Computed values

WC predicts that Hf1 Nb1 Si8 Ti2 Zr4 (#6) (remark: doubtful: it includes the strain energy of another functional's geometry) has an energy of mixing from HfZr2TiSi4 and NbZr2TiSi4 in the Pm structure of -4.373 meV/atom.